- gaseous Nb(NEt2)2, name: bis(diethylamido)niobium: ωB97M-V//ωB97X-D3(BJ) (remark: the doublet is spin-contaminated, so the true gap may differ much) doublet–quartet electronic energy gap (ED − EQ) 0.31 eV
- Si substituting for Hf at the 180° domain wall on (100) in ferroelectric orthorhombic (Pca2_1) Hf0.5Zr0.5O2, with the tetragonal pattern reversed and the polar layers in register, cations ordered in planes that alternate along c, charge 0, defect at (0, 0, 0) of the non-polar parent's cell, one defect per 51 Å² of wall, wall moving with oxygen crossing the cation plane: r2SCAN+rVV10 (remark: not checked against measurements) pristine-wall migration barrier for the same area of wall 0.112 eV
- electron-impact fragmentation of ClNO gas into the cation NO⁺ and the atomic anion Cl⁻: CCSD(T)//ωB97X-D3(BJ) (remark: not checked against measurements) minimum energy thermochemically required for the reaction at 0 K 7.21 eV
- gaseous Nb(NMe2)3⁻, quartet, anion of: tris(dimethylamido)niobium: ωB97X-D3(BJ) (remark: a ground state's spin is unsure) stockholder (Hirshfeld) charge on Nb 0.39 e, charge per NMe2 ligand (Hirshfeld) -0.46 e, Hirshfeld spin population on the Nb atom 2.51, spin population on each dimethylamido group from Hirshfeld partitioning 0.16